Calculated properties

[r2SCAN meta-GGA] NaTl3Nb4O9(PO4)2 in Ama2: electron effective mass m_e* along the b direction = 1.3 m₀, electron effective mass along c = 1.5 m₀, electron effective mass along [100] = 2.1 m₀
[r2SCAN+rVV10] C6H12O6 in P-1: electron effective mass at 16° from [011] = 0.96 m₀, electron effective mass m* along a direction tilted 24° from the reciprocal axis a* = 1.4 m₀, electron effective mass at 22° from [1−11] = 3.2 m₀
[r2SCAN meta-GGA] RbNaTiO3 in C2/c: electron effective mass at 6° from the normal to the ab plane = 1.3 m₀, effective mass m_n* for electrons 6° away from the a axis = 2.4 m₀, electron effective mass m_e* along the b direction = 8.6 m₀
[r2SCAN meta-GGA] ZnAuF6 in R-3: m_e* in the ab plane = 5.7 m₀, electron effective mass along c = 2.6 m₀
[r2SCAN+rVV10] Ca5SnBr12 in C2/m: electron effective mass along [100] = 1.2 m₀, electron effective mass m_e* along the b direction = 1.2 m₀, m_e* (⊥ ab) = 10 m₀
[r2SCAN+rVV10] C12H12BN8O4PbRe in P-1: effective mass m_n* for electrons 9° away from the a axis = 24 m₀
[r2SCAN+rVV10] Cs2CdPdCl6 in I4/mmm: m_e* in the ab plane = 1.5 m₀, electron effective mass along c = 0.55 m₀
[r2SCAN meta-GGA] manganese borohydride in I41/acd: m_e* in the ab plane = 3.2 m₀, electron effective mass along c = 2.3 m₀
[r2SCAN+rVV10] Y2Se2S in Immm: electron effective mass along [100] = 0.26 m₀, electron effective mass along c = 0.45 m₀, electron effective mass m_e* along the b direction = 1.8 m₀
[r2SCAN+rVV10] ordered Cs0.5Rb0.375Na0.125Cl in R-3m: m_e* in the ab plane = 0.43 m₀, electron effective mass along c = 0.46 m₀
[r2SCAN+rVV10] C20H18Br4Cl2I2N2O2 in P-1: effective mass m_n* for electrons 12° away from the a axis = 4.7 m₀, effective electron mass at 14° to the b* axis = 6.6 m₀, electron m* at 9° relative to the c axis = 21 m₀
[r2SCAN meta-GGA] RhSbS3 in Pnma: electron effective mass along [100] = 0.68 m₀, electron effective mass along c = 0.70 m₀, electron effective mass m_e* along the b direction = 0.89 m₀
[r2SCAN+U] lithium manganese silicate in Pnma: electron effective mass m_e* along the b direction = 0.50 m₀, electron effective mass along c = 0.51 m₀, electron effective mass along [100] = 0.53 m₀
[r2SCAN meta-GGA] TlAc(SeO4)2 in C2/m: electron effective mass m_e* along the b direction = 0.58 m₀, electron effective mass along [100] = 0.69 m₀, m_e* (⊥ ab) = 0.79 m₀
[r2SCAN+rVV10] CrUS4 in P2/m: electron effective mass m_e* along the b direction = 3.0 m₀, electron effective mass m* along a direction tilted 5° from the reciprocal axis a* = 9.5 m₀, electron m* at 5° relative to the c axis = 32 m₀
[r2SCAN+rVV10] Al2TeSeCl2 in Cm: electron effective mass m_e* along the b direction = 0.16 m₀, electron effective mass along c = 1.3 m₀, electron effective mass perpendicular to the bc plane = 5.4 m₀
[r2SCAN meta-GGA] Fr3AmSb2O6 in P-3m1: m_e* in the ab plane = 2.5 m₀, electron effective mass along c = 6.5 m₀
[r2SCAN meta-GGA] LiGeSe2 in P-1: electron effective mass at 13° from [01−1] = 0.24 m₀, effective mass m_n* for electrons 4° away from the a axis = 0.39 m₀, electron effective mass at 4° from [1−1−1] = 1.3 m₀
[r2SCAN+U+rVV10] Li3Tl3VCl8 in R-3m: m_e* in the ab plane = 0.41 m₀, electron effective mass along c = 0.50 m₀
[r2SCAN+rVV10] Tl2AcBiS4 in P2/m: electron effective mass m_e* along the b direction = 0.15 m₀, conduction-band effective mass along the [101] axis = 0.22 m₀, electron effective mass at 3° from [10−1] = 0.96 m₀
[r2SCAN+rVV10] Ge2SiAs3 in C2/m: electron effective mass at 11° from the normal to the ab plane = 0.27 m₀, electron effective mass m_e* along the b direction = 0.41 m₀, effective mass m_n* for electrons 11° away from the a axis = 1.6 m₀
[r2SCAN+rVV10] Fr5HF4 in I4/m: m_e* in the ab plane = 0.79 m₀, electron effective mass along c = 0.41 m₀
[r2SCAN+rVV10] Zn3PI3 in Pm: effective mass m_n* for electrons 4° away from the a axis = 0.26 m₀, m_e* perpendicular to that axis = 0.19 m₀
[r2SCAN+rVV10] C8H8N2O2 in P-1: electron effective mass at 18° from [011] = 3.3 m₀, electron effective mass at 16° from [1−10] = 8.3 m₀, electron effective mass at 25° from [110] = 35 m₀